Simulation summary

Calculations on Zn_3 on hydroxylated monoclinic HfO₂(1̄11), terminal OH density 2.3 nm⁻², bridging OH density 2.3 nm⁻² (not reacted with the substrate) with r2SCAN+rVV10 (remark: this method missed its lab check) yield a flat-lying to heaped or upright conversion energy of 0.13 eV. With rev-vdW-DF2, we obtain for cyclo[CH(SiH3)CHCHCHCH] adsorbed on Si/Ti-terminated Ti5Si3(0001) (remark: this method missed its lab check; the program warned about an electronic state; some starts fell apart, so it may be short-lived) a ΔE_ads (negative for stable adsorption) of -2.68 eV and an E_f [SiH₄(g)/CH₄(g)/H₂(g) reference] of 3.32 eV. Calculations on an F atom (bonded to Al of the surface) of reacted hexafluoroacetylacetone (enol) (split into C5H2F5O2 (on Al and N) and F (on Al)) on bare AlN (101̄0) substrate (coverage 1.08 × 10¹⁴ cm⁻²) with PBEsol ΔSCF on r2SCAN+rVV10 geometries (remark: its lab check passed, but had no case like this; other products may be lower) yield a BE(F 1s) relative to E_vac of the surface prior to adsorption (single-line experimental calibration) of 688.78 eV. Calculations on the gas-phase HfHCl₃ + SiH₄ ligand-exchange product complex before dissociation into HfH₂Cl₂ and SiH₃Cl (singlet state) with PW6B95-D3(BJ)//ωB97X-D3(BJ) (remark: not checked against measurements) yield a ΔH(298 K) relative to separated reactants of 92.2 kJ/mol. With optB88-vdW//rev-vdW-DF2, we obtain for the decomposition of surface-bound SiH₂I₂ to surface-bound SiH₂I and iodine adatom on Mo(111) (remark: the same calculation in rev-vdW-DF2 missed its lab check; it probably has a faster way to split; the saddle is mainly another motion than the bond's breaking; a reactant or product has no intact minimum; further bonds break past the saddle) an activation energy from the adsorbed reactant of 0.01 eV and an energy of the activated complex relative to the reactant in the gas phase of -1.33 eV. With harmonic transition-state theory on r2SCAN+rVV10//rev-vdW-DF2, we obtain for adsorbed CH₃CHCH₂NCH₃ → adsorbed CH₃CHCHNCH₃ + adsorbed H on θ-CuAl₂(101) with Al/Cu termination (remark: the same calculation in rev-vdW-DF2 missed its lab check on barriers; the surface itself rearranges) a base-10 logarithm of the forward reaction rate constant in s⁻¹ at 200 °C of 1.8, a base-10 logarithm of the forward reaction rate constant in s⁻¹ at 300 °C of 3.9 and a base-10 logarithm of the forward reaction rate constant in s⁻¹ at 400 °C of 5.4. With RPBE//rev-vdW-DF2, we obtain for the reaction HCl* → Cl* + H* on Ni-terminated δ-Ni2Si(100) (axes b < a < c) precovered with 3.8 SiCl per nm² (surface cell area 1.05 nm²) (remark: the clean surface's value is doubtful) a TS energy shift, covered minus clean surface, gas-referenced of 0.03 eV. Calculations on the reaction Si2H6* → 2 SiH3* on Si-terminated PtSi(011) (axes b < a < c) precovered with 5.1 F per nm² (surface cell area 1.58 nm²) with harmonic transition-state theory on r2SCAN+rVV10//rev-vdW-DF2 (remark: the same calculation in rev-vdW-DF2 missed its lab check on clean surfaces' barriers; it may split as it lands; only an estimate, as no saddle converged) yield a base-10 logarithm of the forward reaction rate constant in s⁻¹ at 200 °C of -9.1, a base-10 logarithm of the forward reaction rate constant in s⁻¹ at 300 °C of -5.3 and a base-10 logarithm of the forward reaction rate constant in s⁻¹ at 400 °C of -2.6. Calculations on a Ga atom (neighbours O at 1.80, 1.81, 1.90 and 1.96 Å; nearest metal Zn at 2.89 Å; 4.81 Å from the defect) at an O vacancy (charge +1; the missing O was bonded to 2 Ga and 1 Zn; nearest metals Ga at 1.7 Å, Zn at 2.3 Å, Ga at 3.1 Å, Ga at 3.3 Å and Ga at 3.4 Å) in Ga-Zn-O in the amorphous phase (Ga:Zn at. ratio 2:1) with LAK on r2SCAN geometries (remark: a learned potential made the glass; it may ionize in a larger cell; this form is never the stable one in HSE06) yield a local s spin magnetization inside the PAW sphere of 0.003 electrons, a np↑ − np↓ within the atomic PAW sphere of 0.001 electrons and a d spin density integrated over the atom's PAW sphere of 0.000 electrons. With HSE06, we obtain for Al on Ga's site next to Ca on Ga's site in beta-Ga2O3 (C2/m) (charge 0, spin 1/2, on the Ga site with 6 O at a mean 2.00 Å and the Ga site with 6 O at a mean 2.00 Å, about C1 symmetry, nucleus: Ga with 4 O at 1.83 to 1.87 Å, 4.19 Å from the atom with the most spin) a ⁶⁹Ga nuclear quadrupole coupling eQV_zz/h of 14.9 MHz, a η of 0.88, an atomic spin population (Voronoi partitioning) of 0.001 electrons, a Np↑ − Np↓ in the atom's PAW sphere of 0.001 electrons and a d-projected spin magnetization within the atom's PAW sphere of 0.001 electrons. With HSE06-D3//r2SCAN+rVV10, we obtain for Ti(OiPr)4 adsorbed on bare rutile TiO2(110) (0.65 intact molecules per nm²) (remark: not checked against measurements; depends on the slab's thickness; at best metastable, as a reacted form is lower in r2SCAN+rVV10) a binding energy to the surface (negative if bound) of -2.86 eV. Calculations on the reaction cyclo[CH(SiCl)CHCHCHCH]* → cyclo[CH(Si)CHCHCHCH]* + Cl* on Ni/Si-terminated NiSi(010) (axes b < a < c) with RPBE//rev-vdW-DF2 (remark: not checked against measurements) yield an energy of reaction with all species adsorbed separately of 0.17 eV. Calculations on the removal of one surface atom as CO(g) on diamond(100)-(2×1), with one H on each dimer atom, after adsorbing 1.0 O per nm² (1.01 nm² surface cell) with r2SCAN+rVV10 (remark: not checked against measurements; a rebuilt layer, which a real surface needn't reach; an upper bound) yield a removal energy at the easiest site found, with any ligands taken from the surface of 4.24 eV. With HSE06+D3(BJ)//r2SCAN+rVV10, we obtain for a 4-atom cobalt cluster supported on β-Si₃N₄(101̄0) bearing 4.5 NH₂ and 4.5 NH per square nanometre (not reacted with the substrate) (remark: the same calculation in r2SCAN+rVV10 missed its lab check; may include a change of the surface itself; an atom lies within the surface; the flat form isn't level) a flat-lying to heaped or upright conversion energy of -0.12 eV. With HSE06 ΔSCF, we obtain for an O atom (bonded to 4 Al at 1.88 to 2.17 Å; 2.4 Å from the defect's centre; 3.2 Å into the amorphous Al2O3 from the interface at the N face (000-1) of Al0.25Ga0.75N) at an O vacancy (charge 0; 1.7 Å into the amorphous Al2O3 from the interface at the N face (000-1) of Al0.25Ga0.75N) in a stack of Al₂O₃/Al₀.₂₅Ga₀.₇₅N(0001) (remark: atoms' shifts narrowly missed their lab check; one small model of the interface; the glass has partly ordered; atoms move off their sites; a bond of the stack has broken) a change in the same atom's O 1s binding energy on introducing the defect of 0.73 eV. With r2SCAN+rVV10, we obtain for the reaction O-H* + O-AlBr2* → (O)2AlBr* + HBr (later ligand exchange; following O-H* + AlBr3 → O-AlBr2* + HBr; the grafted Al is bonded to one O and one OH of the surface) on a-SiO₂ with 4.1 OH/nm² (1.45 nm² surface cell) (remark: this method missed its lab check on barriers; one patch of a glass that a learned potential made; other bonds change too) a backward barrier from the adsorbed products of 0.40 eV and a max(Ej − Ei) over all states i and later states j of the reaction path, including the desorbed state of 1.85 eV. Calculations on Y/H co-doped o-Hf₀.₅Zr₀.₅O₂ (nonpolar Pbcn, Y on 3.12% of cation sites, H on 1.56% of anion sites) (zero stress, one Zr₁₆Hf₁₅YO₆₃H special quasirandom structure (SQS)) with r2SCAN+rVV10 (remark: not checked against measurements) yield a pseudocubic lattice parameter, shortest axis of 4.982 Å, an intermediate pseudocubic lattice parameter of 5.196 Å and a maximum pseudocubic lattice parameter of 5.657 Å. With rev-vdW-DF2, we obtain for one tungsten atom incorporated substitutionally on the silicon sublattice of TiSi₂ (C54 phase) 2.8 Å below the Si/Ti-terminated (131) surface (crystal axes a, b, c in order of increasing length) (remark: this method missed its lab check on pure metals) a ΔE_sub (W from W(s), Si to Si(s)) of 1.57 eV and a segregation energy E_seg with respect to the same type of site at a depth of 4.6 Å (negative if this site is favoured) of -0.42 eV. With r2SCAN, we obtain for an O atom (bonded to 3 Ga; 3.84 Å from the defect) at interstitial H (charge +1; as a hydroxyl; nearest metals Ga at 2.3 Å, Zn at 2.3 Å, Ga at 2.7 Å, Ga at 3.0 Å and Ga at 3.6 Å) in Ga-Zn-O in the amorphous phase (Ga:Zn at. ratio 5:1) (remark: not checked against measurements; a learned potential made the glass; without the cell's charged background, about 0.2 eV higher per unit of positive charge; with the core hole its sign may differ) an initial-state oxygen 1s core-electron binding energy minus its mean value in the film without defects of 0.38 eV and an initial-state oxygen 1s core-electron binding energy minus that of the same atom without the defect of -0.06 eV. With r2SCAN on r2SCAN+rVV10 geometries, we obtain for an N atom (in C4H12N2Ti; bonded to 2 C and Ti; one of 2 alike) of the adsorbed product of the step Ti(NMe2)3* → Ti(NMe2)2* + NMe2* (earlier: Ti(NMe2)4 dissociates at its bond to NMe2) on uncovered (111) face of copper (coverage 1.14 × 10¹⁴ cm⁻²) (remark: the product may have lower forms) a Bader effective charge of nitrogen in the ground state of -1.24 e and a full span of initial-state N 1s XPS shifts within the set of like atoms (highest − lowest) of 0.10 eV. Calculations on O-deficient, Tb-doped monoclinic ZrO₂ (P21/c), 18.8% of cation sites holding Tb and 4.69% of O sites empty for charge neutrality (zero stress, one Zr₂₆Tb₆O₆₁ special quasirandom structure (SQS)) with r2SCAN (remark: not checked against measurements; the polar phase is strongly distorted; a more distorted form of the stress-free polar phase is lower) yield an energy relative to the polar orthorhombic Pca2_1 phase of -22.5 meV per formula unit. With HISS, we obtain for F on O's site in amorphous In-Ga-Zn oxide (In:Ga:Zn = 4:1:1) (at an O site originally bonded to Ga at 2.00 Å, Zn at 2.07 Å, In at 2.27 Å, In at 2.30 Å, Fermi level at the conduction band minimum, against ½F2 and ½O2) (remark: a learned potential made the glass; not checked against measurements; one site in one model; includes a lasting rearrangement of the glass) an E^f (q = +1) of -1.10 eV. With r2SCAN, we obtain for one O atom captured by the Nb monovacancy in tetragonal Nb₄N₃ (I4/mmm, tetragonal) (the lowest of the inequivalent Nb sites, O next to 5 Nb, host N displaced off the lattice sites, including the vacancy's formation, O taken from O2 gas, removed Nb referred to the pure element) (remark: not checked against measurements) a solution energy E_sol excluding zero-point energy of -2.43 eV and a solution energy E_sol including zero-point energy of -2.41 eV. Calculations on the proton dissociation step [Zn(C₂H₃N₃)₂(H₂O)₄]^2+ <=> [Zn(C₂H₂N₃)(C₂H₃N₃)(H₂O)₄]^+ + H^+ in water (ligand, in any protonation state: 1,2,4-triazole) with ωB97M-V/C-PCM//B3LYP-D4 with no outer waters and a literature proton hydration energy (remark: the same calculation in ωB97M-V/SMD missed its lab check) yield a pKa (25 °C) of 3.9. Calculations on a nickel atom occupying an indium lattice site in cubic ordered In₀.₂₅Al₀.₇₅As (P4̄3m, cubic) (ordered compound, μi set to the pure elements) with r2SCAN with HSE06 band edges (remark: not checked against measurements) yield a formation energy (EF = Eg/2) of 1.58 eV and a preferred defect charge q with the electron chemical potential at mid-gap of -1 e. With rev-vdW-DF2, we obtain for Mo(C6H6)2 adsorbed on Si-terminated tetragonal MoSi2(112) precovered with 6.1 Cl per nm² (1.65 nm² cell) (remark: this method missed its lab check on clean surfaces; the surface itself rearranges; includes a transfer of charge that depends on the cell, and is probably overstated; the search may have missed a lower arrangement of the layer; may include a further rebuilding of the surface) a ΔE_ads (negative for stable adsorption) of -1.35 eV and an adsorption energy difference from the bare surface (positive if weaker) of -0.30 eV. With LAK on r2SCAN geometries, we obtain for P-site-doped BP (F-43m) with 6.7×10²⁰ O atoms per cm³ (1.56% of that sublattice) (without spin-orbit coupling, r2SCAN cell size and shape kept as before doping, periodically spaced neutral dopants, local point group 3m) (remark: not checked against measurements) a calculated mean in-gap impurity-band position ⟨EIB⟩ − E_VBM (majority spin) of 0.70 eV, a calculated E_bottom(in-gap impurity band, majority spin) − EV of 0.55 eV, a calculated E_top − E_VBM of the majority-spin in-gap impurity band of 0.75 eV, an electron filling of the in-gap majority-spin dopant band of 100 %, an O-projected weight of the in-gap impurity band (majority spin) of 6 % and a weight of the majority-spin in-gap impurity band on the neighbors of O of 43 %. Calculations on two-step thermal ALD of Rh on Rh(111), with a [RhCl(CO)₂]2 dose followed by a B₂H₆ dose (doses: 10 Pa for 2 s then 100 Pa for 10 s, with 5 s purges) with a mean-field microkinetic model on r2SCAN+rVV10//rev-vdW-DF2 (worse than guessing on published processes) (remark: this model missed its lab check; the model has no sink for the precursor's carbon, so any that stays limits growth; saturation is unsure, as dense layers rebuild the surface; the slab's lower magnetic state isn't used; self-limited growth) yield a net Rh gain per ALD cycle at a substrate temperature of 200 °C of 17 atoms/nm². With r2SCAN, we obtain for Mgᵢ migration in cubic TaC (Fm3̄m, cubic) a QTAIM charge of Mg in the ground-state configuration of 1.55 e, a m_Mg, lowest-energy state of 0 μ_B, a relaxation volume in the lowest-energy state of 18.9 Å3, a shortest Mg–C interatomic distance in the most stable configuration of 1.99 Å and a shortest Mg–Ta interatomic distance in the most stable configuration of 2.34 Å. With B2GP-PLYP-D3(BJ)//ωB97X-D3(BJ), we obtain for the gas-phase dissociative ionization e⁻ + SeMe(OSiMe3) → Se(OSiMe3) + CH3⁺ + 2 e⁻ (remark: not checked against measurements) a 0 K thermochemical threshold energy of 12.26 eV. With LDA on r2SCAN+rVV10 geometries, we obtain for a freestanding (011)-oriented ZrO₂ thin film 8 cation layers thick, cut from the ferroelectric orthorhombic Pca2_1 phase (polar direction c, 38 Å² surface cell with 2 F⁻ attached to the positive face and 2 O exchanged for F on the negative face) (remark: not checked against measurements; includes the effect of the field from its faces' net charge; the bare film is only metastable; it may have no barrier to the lower form; only metastable) an energy of reaction of HF with the clean slab to give surface charges and H₂O, per charge pair (negative if downhill) of -2.700 eV. With harmonic transition-state theory on r2SCAN+rVV10//rev-vdW-DF2, we obtain for the reaction Ir(MeCp)(cod)* → Ir(MeCp)* + cod* on Ir(211) precovered with 1.1 (MeCp) per nm² (1.82 nm² cell, cod: 1,5-cyclooctadiene) (remark: the same calculation in rev-vdW-DF2 missed its lab check on clean surfaces' barriers; an adsorbate's ring lies on the surface, and has nearly left its metal; DFT didn't follow the whole path; may be too fast, as any rise to the separated fragments isn't counted) a base-10 logarithm of the forward reaction rate constant in s⁻¹ at 200 °C of 6.2, a base-10 logarithm of the forward reaction rate constant in s⁻¹ at 300 °C of 7.5 and a base-10 logarithm of the forward reaction rate constant in s⁻¹ at 400 °C of 8.4.